formula & space group & system & functional & result \\
\hline
rhombohedral CaLa2Ir & R3m & at 4 gigapascals & r2SCAN+SOC & cell volume per atom 32.9 A^3/atom \\
tetragonal ordered AlAs0.8Sb0.2 & I-4 & - & hybrid DFT (HSE06) & computed electronic band gap 1.99 eV \\
monoclinic Ga3AlBi3As & Pm & - & MACE-MPA-0 (machine-learned potential) & formation energy from the elements -0.04 eV atom⁻¹ \\
tetragonal ordered CoGa0.5Al0.5 & P4/mmm & - & BEEF-vdW & formation energy from the elements -0.43 eV atom⁻¹ \\